First-principles data

We ran RPBE ΔSCF on r2SCAN+rVV10 geometries on an F atom (bonded to 3 Ti of the surface; one of 2 alike) of reacted hexafluoroacetylacetone (enol) (split into C5HF4O2 (on Ti), 2 × F (on Ti) and H (on Ti)) on bare Ti(0001) (coverage 0.84 per nm²) (remark: not checked against measurements; other products may be lower) and found that its core-level F 1s binding-energy shift (relative to F bonded to C in gaseous Hhfac, a mean over 6 such atoms, after adding the adsorbate-free surface's work function) is -4.23 eV. When an F atom (bonded to Si; accepting an H bond from O) of intact adsorbed SiF2 on a-HfO2 (6.7 OH/nm²) (coverage 0.84 per nm²) is calculated with HSE06 ΔSCF on r2SCAN+rVV10 geometries (remark: not checked against measurements; one small patch, and a learned potential made the glass), the F 1s binding energy minus that of F bonded to Si in gaseous SiF2 is -2.83 eV. When an F atom (bonded to Si of the surface) of reacted XeF2 (split into Xe (with no bond to the surface), F (on Ge) and F (on Si)) on dimer-reconstructed Si0.5Ge0.5(100) bearing OH on Si and H on Ge in all dimers, in an alternating left-right pattern along the row (coverage 0.82 per nm²) is calculated with PBEsol ΔSCF on r2SCAN+rVV10 geometries (remark: not checked against measurements; one random arrangement of the alloy; other products may be lower), the F 1s binding energy minus that of F bonded to Xe in gaseous XeF2 is -1.29 eV. We ran r2SCAN ΔSCF on r2SCAN+rVV10 geometries on an F atom (in F4Mo; bonded to Mo, and to Al of the surface; F-Mo 2.24 Å, F-surface Al 1.78 Å) of reacted MoF6 (split into F4Mo (on Al and N) and 2 × F (on Al)) on bare AlN(10-10) surface (coverage 1.08 per nm²) (remark: not checked against measurements; other products may be lower) and found that its F 1s binding energy minus that of F bonded to Mo in gaseous MoF6 is -2.75 eV, its initial-state contribution to the F 1s core-level shift relative to F bonded to Mo in gas-phase MoF6 is -1.87 eV and its final-state component ΔE_final of the F 1s shift from F bonded to Mo in MoF6 gas is -0.88 eV. We ran PBEsol ΔSCF on r2SCAN geometries on a defect pair of a F substitutional on O and a Zn substitutional on Ga in monoclinic gallium oxide (charge 0, on the O site with 3 Ga at 1.84 to 1.94 Å and the Ga site with 4 O at 1.84 to 1.87 Å, atom: F with 2 Ga at 2.06 Å, 1 Zn at 2.09 Å and 1 O at 2.57 Å, part of the defect) (remark: such values missed their lab check, which had only other elements) and found that its F 1s core-level binding energy shift relative to substitutional F on the O site in charge state +1 is -0.82 eV. We ran HSE06 ΔSCF on r2SCAN+rVV10 geometries on an F atom (bonded to Mo; F-Mo 1.85 Å) of intact adsorbed MoF6 on bare GaN(10-10) surface (coverage 1.01 per nm²) (remark: not checked against measurements; less sure, as electrons probably drifted into a level that the hole pulls down) and found that its F 1s binding energy minus that of F bonded to Mo in gaseous MoF6 is -4.01 eV. We ran r2SCAN ΔSCF on r2SCAN+rVV10 geometries on an F atom (in a molecule with no bond to the surface; bonded to C; one of 6 alike) of intact adsorbed hexafluoroacetylacetone (enol) on α-cristobalite SiO2(101) with 4.9 single silanols per nm² (coverage 0.61 per nm²) (remark: not checked against measurements) and found that its F 1s chemical shift relative to F bonded to C in gas-phase Hhfac, mean over 6 alike atoms is 0.01 eV, its initial-state part of the F 1s shift (relative to F bonded to C in gaseous Hhfac, a mean over 6 such atoms) is 0.54 eV and its final-state (screening) part of the F 1s shift (relative to F bonded to C in gaseous Hhfac, a mean over 6 such atoms) is -0.53 eV. When an F atom (bonded to Pt of the surface; one of 2 alike) of reacted XeF2 (split into Xe (on Pt) and 2 × F (on Pt)) on bare Pt(111) (coverage 0.94 per nm²) is calculated with RPBE ΔSCF on r2SCAN+rVV10 geometries (remark: not checked against measurements; other products may be lower), the BE(F 1s) + Φ(adsorbate-free surface) − BE(F 1s, F bonded to Xe in XeF2 gas) is -4.24 eV.